Simulation summary

* intermetallic Fe2Co9Pd [#156], +2% uniaxial deformation along [0001]: MS-PBEl net magnetic moment μ 1.74 Bohr magnetons per atom
* Mn2CrGeS6 [#146], +1.5% uniaxial deformation along [0001]: SOGGA11 net magnetic moment μ 0.60 Bohr magnetons per atom